DFT results

At the MACE-MPA-0 (machine-learned potential) level, a neutral magnesium antisite on the aluminum site (Mg(Al)) in magnesium indium aluminum oxide MgInAlO₄ [R3m, No. 160] (28-atom host supercell, chemical potentials taken from the elemental phases) shows a formation enthalpy of 1.54 eV.